* Tl-substituted GaAs (F-43m, 1.56% Tl occupancy on the Ga site, 3.4×10²⁰ cm⁻³), neutral dopants arranged periodically, cell fixed to the undoped r2SCAN cell: DFT-r2SCAN (remark: not checked against measurements) calculated Eg(strained) − Eg(unstrained) for the dopant-induced lattice strain alone -0.038 eV
* diamond (Fd-3m) with B on 0.781% of the C sites (1.4×10²¹ cm⁻³), periodic array of neutral dopants, at the undoped r2SCAN lattice: DFT-r2SCAN (remark: not checked against measurements) calculated Eg(strained) − Eg(unstrained) for the dopant-induced lattice strain alone -0.006 eV